Simulation summary

Compound & Symmetry & Theory & Theoretical excess of the smallest direct bandgap over the fundamental bandgap at the DD-RSH-CAM level [eV] \\
\hline
BeTh2O4Se & Pbcm, orthorhombic & DD-RSH-CAM with spin-orbit coupling & 0.00 \\
SrCa2N2 & P-3m1, trigonal & DD-RSH-CAM with spin-orbit coupling & 0.33 \\
ordered CsSnBr0.5Cl2.5 & P21/c, monoclinic & DD-RSH-CAM with spin-orbit coupling & 0.00 \\
SrBeSiO4 & I-4, tetragonal & DD-RSH-CAM with spin-orbit coupling & 0.00 \\
chalcopyrite BeSiAs2 & I-42d, tetragonal & DD-RSH-CAM with spin-orbit coupling & 0.02 \\
ZnBr3Cl & P21/m, monoclinic & DD-RSH-CAM with spin-orbit coupling & 0.05 \\
Rb2(NO2)Cl & Pmc21, orthorhombic & DD-RSH-CAM with spin-orbit coupling & 0.15 \\
Na3PS4 & Pmn21, orthorhombic & DD-RSH-CAM & 0.00 \\